At the r2SCAN meta-GGA level, an As dangling bond (backed by two Ga and one As) with added F near the interface of Al2O3 on As-terminated GaAs(001) (1.2 Å into the GaAs from interface 2, the lower As-terminated (001) face of GaAs against Al2O3) (remark: one site in one model; a metastable level in HSE06; a lower structure may be missing; the passivant doesn't stay bonded at the defect; the defect moves or rebonds away from this site; the same calculation in HSE06 missed its lab check) shows an energy of the 0/-1 transition level relative to the valence-band edge of GaAs of 0.38 eV.